First-principles data

| formula | case | method | remark | result |
|---|---|---|---|---|
| one F atom replacing one O atom in amorphous In-Ga-Zn oxide (In:Ga:Zn atomic ratio 5:1:6) | O site coordinated by two Zn (1.99, 2.12 Å) and two In (2.05, 2.31 Å) in the pristine host | HSE06 | a learned potential made the glass; not checked against measurements; one site in one model | reaction energy E$_r$ for occupying the vacant O site from ½F$_2$ (charge state going from 0 to +1, electron chemical potential at the CBM, negative if downhill) -4.41 eV; reaction energy E$_r$ for occupying the vacant O site from ½F$_2$ (charge state going from +2 to +1, electron chemical potential at the CBM, negative if downhill) -4.88 eV |
| an isolated pair of neutral Se and Cd atoms | lowest electronic state found, positive if the Cd end is positive | scalar-relativistic r²SCAN | - | μ(R = 0.3 Å) -1.70 D; μ(R = 0.35 Å) -0.66 D; μ(R = 0.4 Å) -2.21 D; μ(R = 0.45 Å) -3.18 D; μ(R = 0.5 Å) -0.86 D; μ(R = 0.6 Å) 0.33 D |